Task: estimate the DFT (PBEsol) result for Mg3Y3CuZnGa in P3.
Answer: density of states within about 0.4 eV of the Fermi level 0.775 states/eV per atom

Q: What does GAM give for a neutral Cu vacancy (site 1 of 2) in Ag3Cu2Al in P3m1 (24-atom cell)?
A: The density of states within about 0.4 eV of the Fermi level is 0.277 states/eV per atom.

Task: estimate the PET-OMat-S (machine-learned potential) result for the (0 0 1) Rh4Pd surface in Immm, no. 71 (20.2 Å film).
Answer: surface energy 2.29 J/m2

Q: What does DFT (PBEsol) give for La6IrTe2 in P-62m, no. 189?
A: The computed band gap is 0.00 eV.

Q: What does HSEsol give for CdHg2ZnS4 in P3m1, no. 156?
A: The computed smallest direct gap is 1.034 eV.

Task: estimate the r²SCAN+SOC result for neutral Ge on the Ir site (Ge_Ir) (site 1 of 3) in Sr2Ir4InGe3 in P-4m2, no. 115 (30-atom cell, from the pure elements) (remark: doubtful: it includes the strain energy of another functional's geometry).
Answer: formation energy 1.77 eV

Task: estimate the r²SCAN-L result for Hg substituting for Ga (site 1 of 3) in Ca4MgGa3 in P4/mmm (1 in 12).
Answer: density of states within about 0.4 eV of the Fermi level 0.477 states/eV per atom

Q: What does r²SCAN+rVV10 give for P on the B site (P_B) in Co2B in I4/mcm, no. 140 (12.5% P)?
A: The density of states within about 0.4 eV of the Fermi level is 0.699 states/eV per atom, the spin polarisation near the Fermi level is -64.70 %, the net spin moment of the cell is 20.56 μB and the largest spin moment on one atom is 1.469 μB.

Q: What does HSE06 hybrid DFT give for the (0 0 1) PdAg2 surface in Pnma, no. 62 (4.5 Å film) (remark: doubtful)?
A: The density of states within about 0.2 eV of the Fermi level is 0.281 states/eV per atom.

Task: estimate the HSE06 hybrid DFT result for Al2Te3 in I41md.
Answer: lattice constant a 7.740 Å and lattice constant c 11.99 Å

Q: What does HSE06 hybrid DFT give for a neutral O vacancy (Vac_O) (site 1 of 2) in Ca2VO3 in Immm, no. 71 (36-atom cell)?
A: The computed widest gap near the Fermi level is 2.835 eV, the computed gap between filled and empty levels is 2.835 eV, the net spin moment of the cell is 0.000 μB and the largest spin moment on one atom is 2.480 μB.

Task: estimate the HSE06 hybrid DFT result for CdHg2Zn2Te5 in C2, no. 5.
Answer: shortest distance between two atoms 2.664 Å

Task: estimate the MS-B86bl result for the (0 1 0) SnSeTe surface in Pnma, no. 62 (6.0 Å film).
Answer: computed band gap 0.51 eV

Q: What does HSE06 hybrid DFT give for a thin film exposing the (001) face of Ir2In5 (about 11 Å thick, with La for the outermost In)?
A: The density of states within about 0.2 eV of the Fermi level is 0.274 states/eV per atom.

Task: estimate the r²SCAN+SOC result for VMo2B2 in P4/mbm, no. 127 (remark: doubtful: it includes the strain energy of another functional's geometry).
Answer: formation energy -0.62 eV/atom

Q: What does DFT (PBEsol) give for a neutral Al vacancy (V_Al) (next to 4 P) in GaAl2P2Sb in Imm2, no. 44 (30-atom cell)?
A: The computed widest gap near the Fermi level is 0.588 eV and the computed gap between filled and empty levels is 0.000 eV.

Task: estimate the HSE06+D3(BJ) result for a neutral S vacancy (V_S) in Hf3Sn2S2Se8 in P-3m1, no. 164 (45-atom cell).
Answer: computed widest gap near the Fermi level 0.933 eV and computed gap between filled and empty levels 0.933 eV

Q: What does mTASK give for Zn on the Mg site (Zn_Mg) in BaCa2Mg2Sn2 in R-3m, no. 166 (1 in 8)?
A: The density of states within about 0.4 eV of the Fermi level is 0.108 states/eV per atom.

Task: estimate the r2SCAN meta-GGA result for Li on the Pd site (Li_Pd) in Y3Pd2Zn in P4/mmm, no. 123 (1 in 8).
Answer: lattice constant a 3.547 Å, lattice constant c 10.47 Å, mean distance from the doped site to its 14 nearest neighbours 3.262 Å and change in volume per atom 0.926 %

Task: estimate the HSE06 hybrid DFT result for Cu2SiSe3 in Cc, no. 9.
Answer: computed smallest direct gap 1.426 eV

Q: What does r2SCAN meta-GGA give for In on the Ge site (In_Ge) in Ti2TaGe in P4/mmm, no. 123 (1 in 8)?
A: The density of states within about 0.4 eV of the Fermi level is 0.812 states/eV per atom.

Q: What does DFT-LDA give for a neutral Ga vacancy (V_Ga) (site 2 of 3) in In3Ga3S2Se4 in P3m1, no. 156 (36-atom cell) (remark: doubtful)?
A: The net spin moment of the cell is 0.000 μB and the largest spin moment on one atom is 0.000 μB.

Q: What does HSE06 hybrid DFT give for L12 VPd3?
A: The net magnetic moment is 0.48 μB/atom.

Task: estimate the M06-SX result for Li2AgPSe4 in I-42m, no. 121.
Answer: onset of strong absorption (10 per μm) 3.219 eV, reflectance at 589 nm 18.32 %, refractive index at 589 nm 2.496, extinction coefficient at 589 nm 0.000, refractive index at 193 nm 1.795 and extinction coefficient at 193 nm 1.414